DFT results

We ran r²SCAN on Cu substitution for Al at the (112)[1-10] symmetric tilt GB in CuAl2 (θ phase) (ground-state site, a single antisite atom per 0.83 nm²) and found that its d_min(Cu-Cu) from the antisite atom is 2.48 Å, its minimum Cu-Al separation at the Cu antisite is 2.49 Å and its volume of the Voronoi polyhedron around the Cu antisite atom is 12.8 Å3.